- Pd8BiSb2 (P-1), antimony-121 Mössbauer spectra: r2SCAN Sb isomer shift relative to InSb 1.83 mm/s, quadrupole coupling eQV_zz at the Sb site 3.93 mm/s, EFG tensor eigenvalue V_zz for Sb -8.96 ×10²¹ V/m², EFG asymmetry parameter η at the Sb site 0.65
- MnVSbO6 (Pbcn), antimony-121 Mössbauer spectra: r2SCAN Sb isomer shift relative to InSb 8.15 mm/s, quadrupole coupling eQV_zz at the Sb site 1.76 mm/s, EFG tensor eigenvalue V_zz for Sb -4.02 ×10²¹ V/m², EFG asymmetry parameter η at the Sb site 0.55
- CaSbO(AsO4) (P212121), antimony-121 Mössbauer spectra: r2SCAN Sb isomer shift relative to InSb -5.05 mm/s, quadrupole coupling eQV_zz at the Sb site 23.85 mm/s, EFG tensor eigenvalue V_zz for Sb -54.4 ×10²¹ V/m², EFG asymmetry parameter η at the Sb site 0.24
- Ni4SbAs (Imma), 121Sb Mössbauer spectrum: r2SCAN Sb isomer shift relative to InSb 0.94 mm/s, quadrupole coupling eQV_zz at the Sb site -7.57 mm/s, EFG tensor eigenvalue V_zz for Sb 17.3 ×10²¹ V/m², EFG asymmetry parameter η at the Sb site 0.49
- Pd8SbTe2 (C2/m), antimony-121 Mössbauer spectra: r2SCAN Sb isomer shift relative to InSb 1.86 mm/s, quadrupole coupling eQV_zz at the Sb site -5.46 mm/s, EFG tensor eigenvalue V_zz for Sb 12.5 ×10²¹ V/m², EFG asymmetry parameter η at the Sb site 0.62
- Rb4AuSb (C2/c), antimony-121 Mössbauer spectra: r2SCAN Sb isomer shift relative to InSb 0.60 mm/s, quadrupole coupling eQV_zz at the Sb site -2.53 mm/s, EFG tensor eigenvalue V_zz for Sb 5.78 ×10²¹ V/m², EFG asymmetry parameter η at the Sb site 0.35
- Na2LiSb (P63/mmc), 121Sb Mössbauer spectrum: r2SCAN+rVV10 Sb isomer shift relative to InSb 1.60 mm/s, quadrupole coupling eQV_zz at the Sb site -3.10 mm/s, EFG tensor eigenvalue V_zz for Sb 7.07 ×10²¹ V/m², EFG asymmetry parameter η at the Sb site 0.00
- Rb3LuSb2O6 (P-3m1), antimony-121 Mössbauer spectra: r2SCAN Sb isomer shift relative to InSb 0.63 mm/s, quadrupole coupling eQV_zz at the Sb site 13.25 mm/s, EFG tensor eigenvalue V_zz for Sb -30.2 ×10²¹ V/m², EFG asymmetry parameter η at the Sb site 0.00
- Nb3Sb2S6 (P63/mcm), antimony-121 Mössbauer spectra: r2SCAN Sb isomer shift relative to InSb -5.19 mm/s, quadrupole coupling eQV_zz at the Sb site -12.66 mm/s, EFG tensor eigenvalue V_zz for Sb 28.9 ×10²¹ V/m², EFG asymmetry parameter η at the Sb site 0.00
- HfNbSb (Pnma), antimony-121 Mössbauer spectra: r2SCAN Sb isomer shift relative to InSb 2.72 mm/s, quadrupole coupling eQV_zz at the Sb site -2.85 mm/s, EFG tensor eigenvalue V_zz for Sb 6.51 ×10²¹ V/m², EFG asymmetry parameter η at the Sb site 0.30
- Sr2Pd6Sb (C2/m), 121Sb Mössbauer spectrum: r2SCAN Sb isomer shift relative to InSb 1.93 mm/s, quadrupole coupling eQV_zz at the Sb site 3.52 mm/s, EFG tensor eigenvalue V_zz for Sb -8.02 ×10²¹ V/m², EFG asymmetry parameter η at the Sb site 0.70
- La2Pd3Sb (P63/mmc), 121Sb Mössbauer spectrum: r2SCAN Sb isomer shift relative to InSb 1.84 mm/s, quadrupole coupling eQV_zz at the Sb site 2.19 mm/s, EFG tensor eigenvalue V_zz for Sb -5.00 ×10²¹ V/m², EFG asymmetry parameter η at the Sb site 0.00
- Cs2Sr2SbP (P4mm), antimony-121 Mössbauer spectra: r2SCAN+rVV10 Sb isomer shift relative to InSb 1.23 mm/s, quadrupole coupling eQV_zz at the Sb site -2.54 mm/s, EFG tensor eigenvalue V_zz for Sb 5.79 ×10²¹ V/m², EFG asymmetry parameter η at the Sb site 0.00
- Rh2Pt4Sb (C2/m), antimony-121 Mössbauer spectra: r2SCAN Sb isomer shift relative to InSb 2.87 mm/s, quadrupole coupling eQV_zz at the Sb site -4.15 mm/s, EFG tensor eigenvalue V_zz for Sb 9.47 ×10²¹ V/m², EFG asymmetry parameter η at the Sb site 0.73
- SbN2H6F5 (Pnma), antimony-121 Mössbauer spectra: r2SCAN+rVV10 Sb isomer shift relative to InSb -6.62 mm/s, quadrupole coupling eQV_zz at the Sb site 14.88 mm/s, EFG tensor eigenvalue V_zz for Sb -33.9 ×10²¹ V/m², EFG asymmetry parameter η at the Sb site 0.10
- Ba2BiSbS5 (Cmc21), antimony-121 Mössbauer spectra: r2SCAN+rVV10 Sb isomer shift relative to InSb -7.22 mm/s, quadrupole coupling eQV_zz at the Sb site 2.99 mm/s, EFG tensor eigenvalue V_zz for Sb -6.83 ×10²¹ V/m², EFG asymmetry parameter η at the Sb site 0.89